Calculations on Al₂N₃Y in Cmc2₁, orthorhombic with TASK yield a calculated difference between the minimum direct gap and the fundamental gap with the TASK functional of 0.21 eV.